At the DFT-PBEsol level, the band of the O-H stretch of weakly hydrogen-bonded OH bonded to Hf and two La (one mode per cell) at the reacting site after the step O-H* + O-HfCl3* → (O)2HfCl2* + HCl (earlier: HfCl4 binds at O-H and loses Cl as HCl) on hexagonal La2O3(0001) hydroxylated to 10.0 OH groups per nm² (cell area 1.2 nm²) (remark: one of several forms of this termination; the product may have lower forms) shows a ⟨d⟩ of the stretching bonds of 0.992 Å.
At the rev-vdW-DF2 level, the band of the O-H stretch of OH bonded to Hf (one mode per cell) at the reacting site before the step O-HfCl2(OH)* + H2O → O-HfCl(OH)2* + HCl (earlier: HfCl4 binds at O-H and loses Cl as HCl, then H2O replaces the grafted group's Cl with OH, releasing HCl) on α-cristobalite SiO2(101) with 4.9 single silanols per nm² (1.6 nm² cell) shows a ⟨d⟩ of the stretching bonds of 0.973 Å.
According to rev-vdW-DF2, the band of the symmetric C-H stretch of CH3 bonded to three Ru (2 modes per cell) at the reacting site before the step AlMe2* → AlMe* + Me* (earlier: AlMe3 monomer dissociates at its bond to Me) on pristine Ru(0001) (cell area 1.0 nm²) (remark: one Me had left the Al atom beforehand, which the equation doesn't show; other bonds also changed, which the equation doesn't show) has a ⟨d⟩ of the stretching bonds of 1.127 Å.
According to rev-vdW-DF2, the band of the N-H stretch of weakly hydrogen-bonded NH bonded to two Si (2 modes per cell) at the reacting site before the step N-H* + SiCl4 → N-SiCl3* + HCl on (0001)-oriented β-Si3N4 with 6.0 NH2 and 6.0 NH surface species per nm² (cell area 1.5 nm²) has a ⟨d⟩ of the stretching bonds of 1.032 Å.